Calculated properties

Formula & Symmetry & Case & measured & Theory & Remark & Result \\
\hline
chalcopyrite AgAlSe2 & I-42d & Zn substituting for Ag, 1 in 10 & - & PBEsol & - & substitution energy E_sub 0.58 eV \\
Au4Ni (101) surface & #87 & 10.0 Å thick & - & LDA & - & work function Φ 5.42 eV \\
AlZnZr2 & #139 & - & - & PBEsol & - & θD^el 339.2 K \\
Cu3FrS2 & #164 & neutral interstitial Cu, 36-atom supercell, referenced to the pure elements & - & PBEsol & doubtful & formation enthalpy 2.07 eV \\
RhRuZr4 (110) surface & #123 & 9.3 Å thick & - & r²SCAN & - & work function Φ 3.87 eV \\
Ag2Al3Fe2GaRh8 & #139 & - & - & PET-OMat-S (machine-learned potential) & - & GH 66.69 GPa; Young's modulus (Voigt–Reuss–Hill average) 178.5 GPa; max. Γ phonon freq. (computed cell) 316.3 cm^-1; E_mix (ref. AgFeRh4Al2 and AgFeRh4Ga2, both P4/mmm) 4.415 meV per atom; VRH Poisson's ratio 0.338; vL (polycrystal) 5.359 km s⁻¹ \\
PbSn2Te3 & Immm & (010) surface, 6.3 Å film & - & HSE06 & - & surface energy γ 0.11 J/m^2 \\
neptunium antimonide & #225 & - & ordered moment = 2.5 μB (for Np, 4.2 K) & HISS & - & density of states within about 0.4 eV of the Fermi energy 0.925 states/eV per atom; spin polarisation in the vicinity of the Fermi level 76.94 %; maximum spin magnetic moment on a single atom 3.447 μB \\